Compound & Space group & Case & Functional & Remark & Result \\
\hline
rhombohedral LaAlO3 & R-3c & Sr on La's site next to a vacancy of O, charge +1, atom: Al with 5 O at 1.77 to 1.87 Å, 2.1 Å from the defect & HSE06 ΔSCF on r2SCAN geometries & such values missed their lab check, which had only other elements & core-level Al 2p binding-energy shift (relative to the perfect crystal) 0.22 eV \\
a-Al$_{2}$O$_{3}$-coated a-In$_{3}$GaZn$_{2}$O$_{8}$ & - & Al atom (bonded to 4 O at 1.73 to 1.85 Å; 2.1 Å from the defect's centre; 5.1 Å into the amorphous Al2O3 from the interface) at an O vacancy (charge +2; 5.2 Å into the amorphous Al2O3 from the interface) in a stack & HSE06 ΔSCF & atoms' shifts narrowly missed their lab check; one small model of the interface; includes a wider rearrangement of the stack; the frozen core made Al's shifts 12% off in test molecules; not converged with the cell's size & core-level Al 2p binding-energy shift (relative to the mean line inside the amorphous Al2O3 without the defect) 0.64 eV \\